{"compound": "clean Cu(111) compared with amorphous SiO₂ with an OH density of 4.1 nm⁻²", "system": "initial uptake of methoxo(methyl)bis(methylcyclopentadienyl)hafnium after the inhibitor pyridine (100 Pa; a layer with a one-molecule gap in each cell wherever it stays), precursor partial pressure 10 Pa", "method": "transition-state theory on optB88-vdW//r²SCAN+rVV10 (no better than guessing on published processes)", "remark": "r2SCAN+rVV10 missed its lab check on sticking probabilities; first steps on ideal surfaces, not a film's selectivity; one patch of a glass that a learned potential made; the limits are for a further step that takes 1 s or no time; the reference surface relaxed to a lower form; the slab has a lower form; this approach missed its lab check on selectivity; uptake on Cu(111) may be too low", "lower limit of the common logarithm of the Cu(111)-to-SiO₂ uptake-rate ratio at 150 °C": -10.3, "lower limit of the common logarithm of the Cu(111)-to-SiO₂ uptake-rate ratio at 250 °C": -9.7, "lower limit of the common logarithm of the Cu(111)-to-SiO₂ uptake-rate ratio at 350 °C": -9.2, "upper limit of the log10 uptake-rate ratio Cu(111)/SiO₂ at 150 °C": -2.1, "upper limit of the log10 uptake-rate ratio Cu(111)/SiO₂ at 250 °C": -3.1, "upper limit of the log10 uptake-rate ratio Cu(111)/SiO₂ at 350 °C": -3.6}